First-principles data

crystal; symmetry; system; method; remark; result; observed
FeBi2LaO6; R3, No. 146; -; PET-OMat-S (machine-learned potential); without LO-TO splitting; highest Γ-point phonon frequency 554 cm^-1; -
Li2MnFeF7; Imm2; -; PBE+U; -; magnetic moment per atom 0.00 μB per atom; -
V2Sr3BaO9; P63/mmc, No. 194; -; r2SCAN; -; largest single-site spin moment (m_max) 0.000 μ_B; -
B2 LuAu; Pm-3m; +3% biaxial strain in the (001) plane; r2SCAN; -; computed VBM–CBM gap 0.00 eV; unstrained LuAu (CsCl type, Pm-3m): band gap 0 eV (a metal, no gap)
RuCoSi4; R-3m; -; SCAN; -; computed VBM–CBM gap 0.00 eV; -
InS; R3m; on the lattice of InSe; PBEsol+D3; -; computed VBM–CBM gap 0.27 eV; unstrained InS (orthorhombic, Pnnm): band gap 1.9 eV
indium(I) bromide; -; two-dimensional structure; RPBE; -; electron affinity 2.31 eV; -
ordered AlP0.625As0.375; Pm, No. 6; cell parameters taken from Ga8P5As3; PBEsol; -; orientationally averaged effective hole mass (harmonic average) 0.347 mₑ; -
RbLiTa2O6; Fm-3m; at 2.5 GPa; PBEsol; -; computed direct gap Eg,dir 2.152 eV; -
VW2MoSi8; P2/m; -2% biaxial strain in the (010) plane; r2SCAN; -; "maximum distance from V to its first-shell neighbors 2.589 Å; out-of-plane strain ε⊥ for the (010) orientation 0.637 %"; -
Sn3ZnS4; P3m1; -; MACE-MPA-0 (machine-learned potential); -; ΔEf -0.41 eV per atom; -
ordered WS0.25Se1.75; P3m1, No. 156; -2% equibiaxial strain in (0001); PBE+D3(BJ); -; computed direct gap Eg,dir 1.399 eV; -
ordered LiTa0.5Nb0.5O3; R3, No. 146; +3% equibiaxial strain in (0001); PET-OMAD-S (machine-learned potential); -; "energy relative to the unstrained structure 18.77 meV atom⁻¹; mean in-plane normal stress in the tension-positive convention 8.665 GPa"; -
HfTaCN; P4/mmm; -; MS2; -; mean atomic volume 11.2 Å3/atom; -
ordered Ga0.5Al1.5O3; Pm, No. 6; -; PBEsol; doubtful; orientationally averaged effective hole mass (harmonic average) 2.333 mₑ; -
NbInS4; R-3m, No. 166; -; PBE; doubtful: it includes the strain energy of another functional's geometry; ΔEf -0.50 eV per atom; -